{"formula": "bare Ge(100), with buckled dimers (p(2×2))", "case": "N atom (in C6H18N3Sn; bonded to 2 C and Sn, and to Ge of the surface; one of 2 alike) of reacted Sn(NMe2)4 (split into C6H18N3Sn (on Ge) and C2H6N (on Ge)), coverage 0.78 per nm²", "xc": "PBEsol ΔSCF on r2SCAN+rVV10 geometries", "remark": "not checked against measurements; other products may be lower", "core-level N 1s binding-energy shift (relative to N bonded to 2 C and Sn in gaseous Sn(NMe2)4) [eV]": 0.14}
{"formula": "hydroxylated monoclinic HfO2(001), with 7.6 bridging OH per nm²", "case": "N atom (in C8H26N4Zr; bonded to H, 2 C and Zr; donating an H bond to O; one of 2 alike) of reacted Zr(NMe2)4 (turned into C8H26N4Zr (with H2 from the slab, on O)), coverage 0.95 per nm²", "xc": "PBEsol ΔSCF on r2SCAN+rVV10 geometries", "remark": "not checked against measurements; other products may be lower", "core-level N 1s binding-energy shift (relative to N bonded to 2 C and Zr in gaseous Zr(NMe2)4) [eV]": 1.54}
{"formula": "Si3N4/Al0.25Ga0.75N (polar faces)", "case": "N atom (bonded to 2 Al at 1.88 to 1.97 Å, 1 Si at 1.93 Å and 1 Ga at 2.12 Å; 3.3 Å from the defect's centre; 0.4 Å into the Al0.25Ga0.75N from the interface at the N face (000-1) of Al0.25Ga0.75N) at an N vacancy (charge +1; 3.3 Å into the Al0.25Ga0.75N from the interface at the N face (000-1) of Al0.25Ga0.75N) in a stack", "xc": "PBEsol ΔSCF on HSE06 geometries", "remark": "atoms' shifts narrowly missed their lab check; one small model of the interface", "core-level N 1s binding-energy shift (relative to the same atom without the defect) [eV]": 0.45, "initial-state part of the N 1s shift (relative to the same atom without the defect) [eV]": 0.51, "final-state (screening) part of the N 1s shift (relative to the same atom without the defect) [eV]": -0.06}
{"formula": "α-cristobalite SiO2(101) with 4.9 single silanols per nm²", "case": "N atom (in C2CoNO3; bonded to O and Co) of the adsorbed product of the step Co(CO)3(NO) → Co(CO)2(NO)* + CO, coverage 0.61 per nm²", "xc": "r2SCAN ΔSCF on r2SCAN+rVV10 geometries", "remark": "not checked against measurements; the product may have lower forms", "core-level N 1s binding-energy shift (relative to N bonded to O and Co in gaseous Co(CO)3(NO)) [eV]": -1.37, "initial-state part of the N 1s shift (relative to N bonded to O and Co in gaseous Co(CO)3(NO)) [eV]": -0.70, "final-state (screening) part of the N 1s shift (relative to N bonded to O and Co in gaseous Co(CO)3(NO)) [eV]": -0.67}